Calculated properties

yttrium vanadium germanide (YV₂Ge₂) in I4/mmm
functional: mBEEF
formation energy: -0.6 eV/atom

Tl2Ag2SeTe in P-6m2
functional: AM05
formation energy: -0.1 eV/atom

rubidium lead arsenide (Rb₂PbAs₂) in Ibam
functional: optB88-vdW
formation energy: -0.3 eV/atom

niobium germanide (Nb₇Ge) in Pm3̄
functional: DFT-HSE06
formation energy: -0.2 eV/atom

LaMo2Ga2C in P4/mmm
functional: DFT-PBEsol
formation energy: -0.4 eV/atom

Y2Na2S2TeSe in Amm2
functional: DFT (LDA)
formation energy: -1.7 eV/atom

BaSrGa₄ intermetallic in P6/mmm
functional: PET-OMat-S (machine-learned potential)
formation energy: -0.5 eV/atom

D022 VNi₃ in I4/mmm
functional: r2SCAN+rVV10
formation energy: -0.2 eV/atom

InAlPSb in Cm
functional: DFT-PBEsol
formation energy: -0.2 eV/atom

LaPd intermetallic in Cmcm
functional: AM05
formation energy: -0.7 eV/atom
observed: formation enthalpy = -150 kJ/mol (298 K, high temperature calorimetry)

CdGa2GeAs4 in I-42m
functional: DFT (LDA)
formation energy: -0.2 eV/atom

HfGeS in P4/nmm
functional: rev-vdW-DF2
formation energy: -1.2 eV/atom

hafnium tantalum palladium antimonide (HfTaPdSb₃) in I2₁2₁2₁
functional: DFT-r2SCAN
formation energy: -0.3 eV/atom

sodium indium bismuth iodide (Na₂InBiI₆) in R3
functional: DFT-PBEsol
formation energy: -0.9 eV/atom

NbCu2Al in P4mm
functional: DFT-HSE06
remark: doubtful: it includes the strain energy of another functional's geometry
formation energy: -0.2 eV/atom

LaPdGeO in P4/nmm
functional: MACE-MPA-0 (machine-learned potential)
remark: doubtful: it relaxed to a cell whose proportions differ from the given one's by over 8%
formation energy: -1.6 eV/atom